DFT results

compound & case & theory & remark & shortest Pt–C bond length [Å] & longest Pt–C bond [Å] & shortest adsorbate–surface Pt–Al distance [Å] & largest Pt(adsorbate)–Al(surface) bond distance [Å] & shortest adsorbate–surface Pt–Ru distance [Å] & largest Pt(adsorbate)–Ru(surface) bond distance [Å] \\
\hline
bare RuAl(110) surface & Pt atom (bonded to 3 C, and to 2 Al and 2 Ru of the surface) of intact adsorbed Pt(MeCp)Me3, coverage 1.00 per nm² & r2SCAN+rVV10 & partly dissociated, with a bond stretched by over 18%; at best metastable, as a reacted form is lower & 2.09 & 2.11 & 2.36 & 2.95 & 2.79 & 2.87 \\